According to r²SCAN, AlBiO3 (C2/m) has a mean Al–neighbor distance (6 nearest neighbors) of 1.935 Å.

According to r²SCAN, Ag3AlGa2O6 (No. 12) has a mean Al–neighbor distance (6 nearest neighbors) of 1.924 Å and a mean Ga–neighbor distance (6 nearest neighbors) of 1.991 Å.